DFT results

Au₄CdK₂S₄ (space group Ibam) was studied in r2SCAN shifted to the HSE06 gap, where its refractive index at 589 nm (along a) equals 2.59, its refractive index at 589 nm (along b) equals 2.52 and its refractive index at 589 nm (along c) equals 2.47.
Within r2SCAN+U+rVV10, AgBr₆Cs₂Fe (space group Fm-3m) is found to have a volume of 31 Å³ per atom.
Ba₃Mo₂O₉Sc (space group Cm) was studied in r2SCAN+U shifted to the HSE06 gap, where its calculated onset above band gap equals 0.32 eV, its onset of direct absorption at 10 per μm equals 1.78 eV, its direct absorption at 589 nm equals 29 per μm and its efficiency of an ideal solar cell 0.5 μm thick by direct absorption equals 21.8 %.
Within r2SCAN + SOC, CoPd₂Ti (space group P4/mmm) is found to have a magnetic anisotropy constant of 0.47 MJ/m³, a magnetic anisotropy energy of 0.16 meV per magnetic atom and a spin magnetisation of 0.17 T.
Within r2SCAN+rVV10, As₄GeHg₂Sn (space group I-4) is found to have a sunlight absorbed by an opaque piece of 57 %, a daylight through a 10 nm film of 36 %, a width of hyperbolic range of 0.00 eV and a mean interband ε2 from 800 to 2500 nm of 10.
As₂BaIn₂ (space group P2/m) was studied in r2SCAN+rVV10 shifted to the HSE06 gap, where its refractive index at 589 nm (at 29° from a) equals 4.15, its refractive index at 589 nm (along b) equals 4.25 and its refractive index at 589 nm (at 23° from c) equals 4.43.
Within r2SCAN+rVV10, At₂Cl₄Cs₂Pd (space group I4/mmm) is found to have an electron density of states mass of 0.70 m_e, an effective density of conduction states at 300 K of 1.5e+19 per cm³, a distance to the next conduction band of 0.57 eV, a hole mass of 1.4 m_e, a hole density of states mass of 3.6 m_e and an effective density of valence states at 300 K of 1.7e+20 per cm³.
Within r²SCAN, Ba₂CuRh (space group Amm2) is found to have a states at the Fermi level per eV per atom of its element (Ba 5d) of 0.24, a states at the Fermi level per eV per atom of its element (Rh 4d) of 0.22 and a states at the Fermi level per eV per atom of its element (Cu 3d) of 0.065.
Within r2SCAN+rVV10, Br₂HgIK (space group P2₁/m) is found to have a volume of 36 Å³ per atom.
Within r2SCAN+rVV10, RbK2Br3 (space group Immm) is found to have a mean Bader basin volume (Rb) of 28.7 Å³, a mean Bader basin volume (K) of 22.4 Å³ and a mean Bader basin volume (Br) of 48.5 Å³.
Zr3O3N2 (space group Cm) was studied in r²SCAN, where its elastic constant (C44) equals 97.0 GPa, its elastic constant (C55) equals 80.5 GPa, its elastic constant (C66) equals 33.1 GPa, its elastic constant (C15) equals 4.3 GPa, its elastic constant (C25) equals -0.4 GPa and its elastic constant (C35) equals -5.9 GPa.
HfRh₃Sc₂Si₃ (space group Amm2) was studied in r²SCAN, where its elastic constant (C44) equals 95.8 GPa, its elastic constant (C55) equals 105 GPa and its elastic constant (C66) equals 109 GPa.